## rhombohedral CaSc₃Rh₄ in R3̄m, #166
r²SCAN results
ρλ along the worst axis: 14.6 ×10⁻¹⁶ Ω m²

## monoclinic MgMnGe₂O₆ in C2/c, #15
r2SCAN+U results
shear modulus μ: 62.5 GPa
modulus of elasticity: 160 GPa
Poisson's ratio: 0.28
mass per unit volume: 4.67 g/cc
bulk modulus B: 117 GPa
A^U: 0.41

## Fe4Ir2InSi in P-4m2
r²SCAN results
In 5p electron count per atom (filled states): 2.7
occupied In 5p band center relative to the Fermi level: -4.09 eV
Si 3p electron count per atom (filled states): 3.0
occupied Si 3p band center relative to the Fermi level: -5.07 eV

## tetragonal ordered LaPd₂Ge₁.₅Si₀.₅ in P4̄m2, #115
r²SCAN results
Pd–Ge nearest-neighbor distance: 2.49 Å
Pd–Si nearest-neighbor distance: 2.49 Å
La–Ge nearest-neighbor distance: 3.29 Å

## rhombohedral Mg₃Rh₃Bi in R3̄m, #166
r²SCAN results
Fermi-level density of states: 0.49 per eV per atom

## cubic triiron silicide in Fm3̄m, #225
r²SCAN results
Re εr at 633 nm wavelength: 6.9
optical dielectric constant (imaginary part, 633 nm): 43

## monoclinic LiSbTe₃O₁₂ in P2, #3
r²SCAN results
Sb 5s electron count per atom (filled states): 0.7
occupied Sb 5s band center relative to the valence band maximum: -8.10 eV
Sb 5p electron count per atom (filled states): 1.1
occupied Sb 5p band center relative to the valence band maximum: -4.55 eV
Te 5s electron count per atom (filled states): 0.7
occupied Te 5s band center relative to the valence band maximum: -9.87 eV

## tetragonal BaCaGa in P4/nmm, #129
r²SCAN results
formation enthalpy: -0.34 eV/atom